amorphous SiO2 with 4.1 OH/nm², band of the Si-O stretch of OH bonded to Si (mixed with the bend of OH bonded to Si; motion of the slab's own bonds; the higher in wavenumber of 2 such; one mode per cell) at the reacting site before the step O-H* + Hf(NEtMe)4 → O-Hf(NEtMe)3* + HNEtMe, computational cell 1.5 nm² in area / PBEsol (remark: not checked against measurements; one small patch, and a learned potential made the glass) / I_IR per cell (E ⊥ surface) 0.0 km/mol